Computed values

TiRhPtSn [I-4m2]; r²SCAN; magnitude of m$_{s}$(Ti) with SOC 0.40 μ_B; magnitude of m$_{s}$(Rh) with SOC 0.26 μ_B; net spin moment with SOC 0.86 μB per formula unit
Pu2Ti2O5S2 [I4/mmm]; r²SCAN; magnitude of m$_{s}$(Pu) with SOC 4.20 μ_B; net spin moment with SOC 9.73 μB per formula unit
RbCmCl$_{4}$ [P-1]; r²SCAN+rVV10; abs(m$_{s}$) on Cm (SOC) 6.51 μ_B
Pa$_{3}$Pu$_{2}$O$_{9}$ [I-4m2]; r²SCAN+U; magnitude of m$_{s}$(Pa) with SOC 0.28 μ_B; magnitude of m$_{s}$(Pu) with SOC 4.34 μ_B; net spin moment with SOC 11.71 μB per formula unit
Rb$_{2}$NaNpCl$_{6}$ [P2$_{1}$/c]; r²SCAN+U; magnitude of m$_{s}$(Np) with SOC 3.57 μ_B; net spin moment with SOC 3.88 μB per formula unit
Mg$_{2}$FePt$_{9}$ [P4/mmm]; r²SCAN; magnitude of m$_{s}$(Fe) with SOC 3.53 μ_B
Li$_{4}$Ni$_{3}$Mn$_{3}$Te$_{2}$O$_{16}$ [Cm]; r²SCAN+U; magnitude of m$_{s}$(Ni) with SOC 1.66 μ_B; net spin moment with SOC 5.00 μB per formula unit
Mn$_{2}$VSn [Fm-3m]; r²SCAN; magnitude of m$_{s}$(Mn) with SOC 3.71 μ_B; magnitude of m$_{s}$(V) with SOC 2.18 μ_B; net spin moment with SOC 4.99 μB per formula unit
MnV$_{2}$SbO$_{8}$ [Cmmm]; r²SCAN+U; magnitude of m$_{s}$(Mn) with SOC 3.37 μ_B; magnitude of m$_{s}$(V) with SOC 0.90 μ_B; net spin moment with SOC 6.00 μB per formula unit
CsRb$_{3}$Os$_{2}$O$_{8}$ [P-3m1]; r²SCAN; magnitude of m$_{s}$(Os) with SOC 0.65 μ_B; magnitude of m$_{s}$(O) with SOC 0.17 μ_B
CaMnPa$_{2}$O$_{8}$ [Cmmm]; r²SCAN; magnitude of m$_{s}$(Mn) with SOC 2.58 μ_B
Am8Sb3O8 [C2/m]; r²SCAN; magnitude of m$_{s}$(Sb) with SOC 0.26 μ_B; net spin moment with SOC 46.85 μB per formula unit
HfZrFe$_{2}$ [P4/mmm]; r²SCAN; magnitude of m$_{s}$(Fe) with SOC 1.23 μ_B
Cs$_{3}$Cd$_{2}$PuBr$_{9}$ [P-3m1]; r²SCAN+rVV10; magnitude of m$_{s}$(Pu) with SOC 4.93 μ_B
KTlMn$_{2}$Cl$_{6}$ [C2/c]; r²SCAN+U+rVV10; magnitude of m$_{s}$(Mn) with SOC 4.31 μ_B
FrMoF$_{4}$ [P4/mbm]; r²SCAN+U; magnitude of m$_{s}$(Mo) with SOC 1.70 μ_B